Formula	Space group	Case	Theory	Remark	¹¹⁵In nuclear quadrupole coupling constant [MHz]	Voronoi spin population of the atom [electrons]
cubic In2O3	-	defect pair of H at an interstitial site and a vacant In site, charge -1, spin 1/2, on the In site with 6 O at a mean 2.19 Å, about C1 symmetry, nucleus: In with 6 O at 2.09 to 2.21 Å, 2.18 Å from the atom with the most spin	DD-PBE0 on HSE06 geometries	this charge is never the stable one	-175	-0.008
monoclinic InGaZnO4	#10	defect pair of a N-on-O substitution and a F-on-O substitution, Ga and Zn ordered in rows, charge +1, spin 1/2, on the O site with 2 Ga and 2 Zn at a mean 2.03 Å and the O site with 3 In and 1 Zn at a mean 2.12 Å, about Cs symmetry, nucleus: In with 5 O at 2.10 to 2.20 Å and 1 F at 2.30 Å, 3.3 Å from the atom with the most spin	DD-PBE0 on HSE06 geometries	-	183	-0.001